| Crystal | Space group | Functional | Enthalpy of formation [eV atom⁻¹] |
|---|---|---|---|
| ScInTeSe | R3m | r2SCAN meta-GGA | -1.16 |
| MgInAlGeAs4 | I-4 | r2SCAN meta-GGA | -0.42 |